Calculated properties

Formula & Symmetry & Functional & Result \\
\hline
CdCl$_3$Fr & Pm$\bar{3}$m & PET-MAD-S 1.6+D3(BJ) (machine-learned potential) & arithmetic mean of the Voigt and Reuss shear moduli 19.10 GPa; isotropic Young's modulus in the Voigt–Reuss–Hill (VRH) scheme 49.38 GPa; C$_{11}$ 72.90 GPa; C$_{12}$ 23.08 GPa; C$_{44}$ 15.98 GPa; VRH Poisson's ratio 0.293 \\
PtS$_4$Sn & P2/m & r²SCAN & arithmetic mean of the Voigt and Reuss shear moduli 33.68 GPa; isotropic Young's modulus in the Voigt–Reuss–Hill (VRH) scheme 90.19 GPa; VRH Poisson's ratio 0.339; longitudinal sound speed in the polycrystalline material 4.784 km s⁻¹; v$_t$ (polycrystal) 2.361 km s⁻¹; Debye temperature from elastic wave velocities 289.5 K \\
H$_2$LiNaS$_2$ & C2 & PET-OMAD-S (machine-learned potential) & arithmetic mean of the Voigt and Reuss shear moduli 7.74 GPa; isotropic Young's modulus in the Voigt–Reuss–Hill (VRH) scheme 20.36 GPa; VRH Poisson's ratio 0.316; longitudinal sound speed in the polycrystalline material 4.411 km s⁻¹; v$_t$ (polycrystal) 2.287 km s⁻¹; Debye temperature from elastic wave velocities 290.9 K \\
SnZnZr$_6$ & P$\bar{6}$m2 & PET-OMAD-S (machine-learned potential) & arithmetic mean of the Voigt and Reuss shear moduli 37.33 GPa; isotropic Young's modulus in the Voigt–Reuss–Hill (VRH) scheme 99.58 GPa; C$_{11}$ 143.9 GPa; C$_{12}$ 88.83 GPa; C$_{13}$ 65.21 GPa; C$_{33}$ 172.2 GPa \\